Q: What does PBE give for the (101) surface of La2BiO2 (space group I4/mmm) (3.9 Å film)?
A: The surface energy per unit area is 0.8 J/m2.

Task: estimate the PET-MAD-S 1.6 (machine-learned potential) result for the (110) surface of Ba2PtH6 (space group Cmce) (5.4 Å film).
Answer: surface energy per unit area 0.6 J/m2

Task: estimate the rSCAN result for the (001) surface of rock-salt AgCl (space group Fm-3m) (10.9 Å film) (remark: doubtful: it includes the strain energy of another functional's geometry).
Answer: surface energy per unit area 0.2 J/m2

Q: What does PET-MAD-S 1.6 (machine-learned potential) give for the PbSn2Se3 (11-20) surface (space group P-3m1) (4.2 Å film)?
A: The surface energy per unit area is 0.2 J/m2.

Q: What does r2SCAN+rVV10 give for the (100) surface of Li3PS4 (space group I-42m) (13.9 Å film)?
A: The surface energy per unit area is 0.6 J/m2.

Task: estimate the PBEsol result for the Ge5STe4 (010) surface (space group Cm) (8.1 Å film) (remark: doubtful: it includes the strain energy of another functional's geometry).
Answer: surface energy per unit area 0.3 J/m2

Task: estimate the PET-MAD-S 1.6 (machine-learned potential) result for the In6Al (100) surface (space group C2/m) (11.7 Å film).
Answer: surface energy per unit area 0.3 J/m2

Q: What does PBE give for the (10-10) surface of Hf2ZrCN2 (space group P-3m1) (8.4 Å film) (remark: doubtful: it includes the strain energy of another functional's geometry)?
A: The surface energy per unit area is 2.8 J/m2.